When a Hg dopant on a Ti site (Hg(Ti)) in rutile (TiO₂) (spin magnetic moments of 0 and 1 μB in charge states 0 and -1, respectively, metastable in charge state -1) is calculated with r2SCAN (remark: one charge is never the lowest (negative U); one charge would lose its carrier to a band; depends on the cell's size; such barriers missed their lab check, and real ones can be far lower), the classical capture barrier from the configuration-coordinate curves (electron capture at charge 0) is 0.12 eV and the Marcus capture barrier (electron capture at charge 0) is 0.12 eV.
When Sb on Co's site in CoSi2 (Fm-3m) is calculated with PBEsol on r2SCAN geometries (remark: not checked against measurements), the solution energy (against bulk Sb and bulk Co) is 4.04 eV.
When the aqueous cleavage of the Si-Si bond of SiF3-Si(SiH3)2GeH3 (a cluster model of SiGe) by HF2⁻ (3 further explicit waters, etchant at 1 mol/L, associative path) is calculated with r2SCAN-D4/SMD//B3LYP-D4 (remark: this method missed its lab check), the Gibbs energy of the product complex relative to the separated reactants (25 °C) is -136.3 kJ/mol.
We ran TASK on r2SCAN geometries on SnO2 (P42/mnm) with V on 4.17% of the Sn sites (1.1×10²¹ cm⁻³) (periodic array of neutral dopants, at the undoped r2SCAN lattice, no spin-orbit coupling) (remark: not checked against measurements) and found that its shift of the valence band edge on doping (aligned at the host's cores) is 0.046 eV, its spectral weight kept by the valence band edge is 98 %, its share of the valence band edge on V is 0.0 %, its spin splitting of the valence band edge (minority minus majority) is -0.024 eV, its shift of the conduction band edge on doping (aligned at the host's cores) is 0.123 eV and its spectral weight kept by the conduction band edge is 96 %.
We ran r2SCAN+rVV10//rev-vdW-DF2 on N₂O adsorbed on Rh(111) precovered with 2.5 Me-amd per nm² (1.57 nm² cell, Me-amd: N,N'-dimethylacetamidinate) (remark: the same calculation in rev-vdW-DF2 missed its lab check on clean surfaces; the slab's lower magnetic state isn't used; the clean surface's cell may differ in width) and found that its change in adsorption energy from the clean surface (positive if weaker) is -0.30 eV.
We ran RPBE on r2SCAN geometries on Be on Ti's site in Ti2AlN (P63/mmc) (remark: not checked against measurements) and found that its solution energy (against bulk Be and bulk Ti) is 2.53 eV.
When the ligand transfer F* + BCl3 → Cl* + BFCl2, which hands Cl to a top In atom (originally bonded to 6 F) on (011̄2) InF₃ (in-plane supercell area: 1.17 nm2) is calculated with RPBE//r2SCAN+rVV10 (remark: r2SCAN+rVV10 missed its lab check on barriers; a lower path may exist; the saddle may be that of another motion), the reverse barrier (from the adsorbed products) is 0.89 eV.
We ran r2SCAN+rVV10 on the etch step *Zn + *SH + HF(g) + H2O(g) → *Zn-F + H2O(g) + H2S(g) (HF turning SH into H2S, with H2O as the proton's relay) on ZB ZnS(110) with H₂S at one per top Zn site, one in three dissociated to SH and H (in-plane supercell area: 1.22 nm2) (remark: the reference surface relaxed to a lower form) and found that its Bader charge of the reacting S atom at the transition state is -0.34 e, its Bader charge of the reacting F atom at the transition state is -0.80 e and its Bader charge of the reacting O atom at the transition state is -1.21 e.
We ran HSE06 on the Ca-Hf pair (Ca(Al)–Hf(Al)) in α-Al₂O₃ (charge +2, spin 1, about C1 symmetry, nucleus: Al with 6 O at 1.79 to 2.16 Å, 5.86 Å from the atom with the most spin) (remark: the isotropic part lacks core polarization) and found that its principal ²⁷Al hyperfine value (smallest in size) is -11.5 MHz, its principal ²⁷Al hyperfine value (middle in size) is -12.1 MHz and its principal ²⁷Al hyperfine value (largest in size) is -12.4 MHz.
When the Sc-Y pair (Sc(Hf)–Y(Zr)) in ordered Hf₀.₅Zr₀.₅O₂ (Pc) (polar orthorhombic phase, Hf and Zr in alternate (001) planes, charge -1, spin 1/2, about C1 symmetry, nucleus: Hf with 7 O at 2.04 to 2.22 Å, 2.17 Å from the atom with the most spin) is calculated with r2SCAN on HSE06 geometries (remark: this charge is never the stable one), the net spin on the atom (in its Voronoi cell) is -0.015 electrons.
When substitutional Cl at the O site in low-density amorphous InGaZnO₄ (ρ = 5.24 g/cm³) is calculated with r2SCAN (remark: a learned potential made the glass; not checked against measurements), the standard deviation over sites of the reaction energy of filling the O vacancy (from ½Cl2, charge +2 when empty and +1 when filled, Fermi level at the conduction band minimum) is 0.44 eV.
When the P-P pair (P(N)–P(N)) in α-GaN (charge +2, Cs symmetry, local vibrational mode: the highest of 4, mainly a stretch of Ga-P, in a phonon gap) is calculated with r2SCAN (remark: its lab check passed, but had no case like this), the harmonic wavenumber is 480 cm-1.
We ran ωB97X-D3(BJ) on gaseous Mg(EtCp)F (name: (ethylcyclopentadienyl)fluoromagnesium) and found that its zero-point energy is 3.903 eV.
We ran r2SCAN on the Zn-Co pair (Zn(Si)–Coᵢ) in diamond cubic Si (M_tot = 0 μ_B at q = +1, M_tot = 1 μ_B at q = 0) (remark: the spin is unsure; may be a broken-symmetry spin state; one charge would lose its carrier to a band; this method missed its lab check) and found that its transition level above valence band (+1/0) is -0.04 eV and its transition level below conduction band (+1/0) is 0.81 eV.
We ran r2SCAN on an O atom (bonded to 4 Zn; 2.61 Å from the defect) at an O vacancy with one H 2.5 Å away (charge -1; as H on metal; the missing O was bonded to 1 In and 3 Zn; the metals nearest to the vacant site are Zn at 1.5 Å, Zn at 1.7 Å, In at 2.1 Å, Zn at 2.1 Å and Zn at 3.1 Å) in a-In-Zn-O (cation ratio In:Zn = 1:3) (remark: such values missed their lab check; a learned potential made the glass; it may ionize in a larger cell; metals trap two of the electrons, and in HSE06 such forms are almost never as stable as charge +1) and found that its quadrupole coupling C_Q of ¹⁷O is 1.73 MHz and its field-gradient asymmetry η is 0.51.
We ran harmonic transition-state theory on rev-vdW-DF2 on the reaction NH3* → NH2* + H* on Ir(111) precovered with 2.5 Me-amd per nm² (1.61 nm² cell, Me-amd: N,N'-dimethylacetamidinate) (remark: this method missed its lab check on clean surfaces' barriers; any barrier to entering the layer is left out) and found that its log10 of the reaction probability per collision from the gas (300 °C, if the layer doesn't block it) is -4.4.